Calculated properties

formula & case & theory & remark & electron affinity χ [eV] \\
\hline
AsSbSeTe2 & sheet & DFT-PBE & doubtful & 4.86 \\
WMoS$_{2}$Se$_{2}$ & two-dimensional (2D) nanosheet, uniaxial Δa/a$_{0}$ = +1.6%, with a the shortest lattice vector & DFT-HSE06 & - & 3.97 \\
SnO & sheet, -3% uniaxial strain along a shortest lattice vector & DFT-PBEsol & - & 2.56 \\
ScInSe3 & sheet & DFT-PBE & - & 6.19 \\
PbSn$_{3}$O$_{4}$ & two-dimensional (2D) nanosheet & DFT-r2SCAN & doubtful & 1.81 \\
GeBi$_{2}$Te$_{4}$ & two-dimensional (2D) nanosheet & SCAN & doubtful & 4.97 \\
Bi$_{2}$OSe$_{2}$ & two-dimensional (2D) nanosheet & HSE06@PBE & - & 4.20 \\
Sn$_{2}$SeTe & two-dimensional (2D) nanosheet & DFT-PBE & doubtful: the k-points may have missed a band edge, or a crossing of bands & 3.40 \\
CdCl₄Mg & 2D sheet & PBE+D3(BJ) & - & 3.71 \\
ZrPtS4 & sheet, -0.8% uniaxial strain along a shortest lattice vector & DFT-PBE & - & 5.21 \\
As2Se3 & sheet, +2.4% biaxial strain in its plane & DFT-r2SCAN & doubtful: it relaxed to a cell whose proportions differ from the given one's by over 8% & 3.65 \\
Ti2N2FBr & sheet, +1.5% biaxial strain in its plane & DFT-PBEsol & doubtful & 6.11 \\
nickel dioxide & two-dimensional (2D) nanosheet & DFT-HSE06 & - & 6.74 \\
copper indium telluride & two-dimensional (2D) nanosheet & SCAN & - & 3.86 \\
tungsten disulphide & two-dimensional (2D) nanosheet & DFT-PBEsol & - & 3.76 \\
GeBiSbSe4 & sheet & DFT-r2SCAN & doubtful & 5.67 \\
germanium(II) oxide & two-dimensional (2D) nanosheet & DFT-PBE & - & 2.61 \\
lead selenite & two-dimensional (2D) nanosheet, biaxially strained in plane by +1.5% & DFT (LDA) & - & 2.67 \\
SnZrF$_{6}$ & two-dimensional (2D) nanosheet, biaxially strained in plane by -1% & HSE06@PBE & - & 1.33 \\
germanium monoselenide & two-dimensional (2D) nanosheet & DFT-r2SCAN & - & 3.26 \\
BiSb$_{3}$S$_{6}$ & two-dimensional (2D) nanosheet & PBE+D3 & doubtful & 3.86 \\
PtSSe & two-dimensional (2D) nanosheet & DFT-HSE06 & doubtful & 4.00 \\
antimony(III) telluride & two-dimensional (2D) nanosheet & DFT-PBE & - & 4.33 \\
Sb2S3 & sheet, +2% uniaxial strain in its plane, at right angles to a shortest lattice vector, other dimensions held & DFT-PBEsol & - & 4.24 \\
InSbSeTe$_{2}$ & two-dimensional (2D) nanosheet & optB88-vdW & doubtful & 5.02 \\
BiSbSTe$_{2}$ & two-dimensional (2D) nanosheet, biaxially strained in plane by +1% & PBE+SOC & - & 4.86 \\
Sc2Se2Te & sheet & DFT (LDA) & - & 4.88 \\
indium monotelluride & two-dimensional (2D) nanosheet, in the unit cell of InSe & HSE06@PBE & - & 3.52 \\
Bi2Br3I3 & sheet, +4.8% uniaxial strain in its plane, at right angles to a shortest lattice vector, other dimensions held & DFT-PBE & doubtful & 4.22 \\
SnSSe & two-dimensional (2D) nanosheet & DFT (LDA) & doubtful & 5.58 \\
silicon phosphide & two-dimensional (2D) nanosheet, in the unit cell of GeP & DFT-PBEsol & - & 4.19 \\
Sb2Se2Te & sheet, +1.5% biaxial strain in its plane & DFT-PBEsol & doubtful & 5.02 \\